Simulation summary

Task: estimate the PBEsol ΔSCF on r2SCAN+rVV10 geometries result for a surface W atom (bonded to 10 W, and to C of the adsorbate; level with the adsorbate-free surface's top heavy atom) beside the adsorbed product of the step Et* → CH2=CH2* + H* (earlier: Et is adsorbed alone) on bare (110)-oriented tungsten surface (surface coverage 0.88 nm⁻²) (remark: its lab check passed, but had no case like this; the product may have lower forms).
Answer: BE(W 4f7/2) relative to the Fermi edge with single-line experimental calibration 31.28 eV and ΔEB(W 4f7/2) relative to the substrate line -0.11 eV